Simulation summary

* B-tantalum(V) oxide: BEEF-vdW calculated band gap 3.27 eV; vs lab value: Ta2O5 (phase not stated): band gap 4.0 eV (approximate)
* Y3TaO7 (Cmcm), -2% biaxial strain in the (010) plane: r²SCAN longest distance from Ta to its first shell of neighbours 1.973 Å, strain normal to the (010) plane 1.417 %
* HfMoSe3Te (Pm): PBEsol+DMFT largest lasting moment of a d shell in the paramagnet 1.782 μB, largest instantaneous moment of a d shell 2.405 μB
* Al2Ga4SbPAs4 (Cm): r2SCAN+rVV10 mean electron effective mass 0.10 m_e
* D03 GaMn3 (#225): MACE-MPA-0 (machine-learned potential) (remark: not the ground state) volume 12.4 Å³/atom
* CdSn4PbSe6 (#10): r²SCAN formation energy -0.48 eV/atom
* karrooite (magnesium dititanate), (010) in-plane biaxial strain of +1.6%: r²SCAN energy relative to the unstrained cell 5.185 meV/atom, mean in-plane stress, positive in tension 4.755 GPa
* IrRuSr8O12 (#148): GGA-PBEsol formation energy -2.41 eV/atom
* W2Mo2SeTe7 (P3m1), +1% uniaxial strain along [1-100]: TASK mean electron effective mass 0.69 m_e
* AlInPSb (#156): r²SCAN elastic constant C13 29.49 GPa, elastic constant C33 131.3 GPa, elastic constant C44 25.31 GPa, Poisson's ratio (Hill average) 0.275, Vickers hardness (empirical estimate) 4.880 GPa, longitudinal speed of sound in a polycrystal 4.837 km/s
* GaIn7As5Sb3 (#160): r²SCAN formation energy -0.32 eV/atom
* BeTe (F-43m), +1.6% biaxial strain in the (111) plane, other dimensions held: LDA+SOC hole mass (harmonic mean over directions) 0.262 m_e
* Cs3VTe4 (I-43m): GGA-PBEsol calculated band gap 0.87 eV
* C6H4ClNO2 (#1), pressurized to 6 GPa: DD-r2SCANH calculated band gap 4.85 eV
* Ga3In2P4As (#8), pressurized to 2 GPa: r²SCAN mean electron effective mass 0.10 m_e
* GaRh2V (#139): r²SCAN lattice constant a 3.974 Å, lattice constant c 6.899 Å, density 9.952 g/cm³, mean distance to the nearest neighbour 2.631 Å